Ti9Zn3C2N (P-3m1) was studied in hybrid DFT (HSE06) (remark: doubtful: it includes the strain energy of another functional's geometry), where its ΔE_mix vs. Pm-3m Ti3ZnN and Pm-3m Ti3ZnC equals -2.164 meV per atom.